DFT results

| Compound | Space group | System | Method | Remark | Result |
|---|---|---|---|---|---|
| antifluorite Na$_2$Se | - | F$_{Se}$ center | r2SCAN+rVV10 with HSE06 band edges | - | emission FWHM at 300 K for hole capture in charge state 0 0.44 eV |
| K2SrP4O12 | I-4 | O vacancy, site 8g at 0.19 0.75 0.34 | r2SCAN with HSE06 band edges | further charges may be stable | emission FWHM at 300 K for electron capture in charge state +2 1.06 eV |